Computed values

Experimentally, LaSi (Pnma) has a formation enthalpy of -130 kJ/mol (298 K).
Q: What does optB88-vdW give for LaSi (Cmcm) (remark: doubtful: it includes the strain energy of another functional's geometry)?
A: The formation energy is -0.7 eV/atom.

Task: estimate the rev-vdW-DF2 result for B2NSb (No. 164).
Answer: volume 12 Å³/atom

In the lab, HfTiO4 (orthorhombic, Pbcn) shows an optical gap of 3.42 eV (film, annealed, indirect allowed transition, XPS Hf:Ti 0.38:0.62, optical absorption).
Task: estimate the r2SCANh result for HfTiO4 (P21/c) (+2% uniaxial strain along [100]).
Answer: calculated band gap 3.5 eV

Q: What does DFT-PBE give for ordered Mg0.5Zn0.5O (No. 115) (+0.75% biaxial strain in the (001) plane)?
A: The strain normal to the (001) plane is -1.166 %.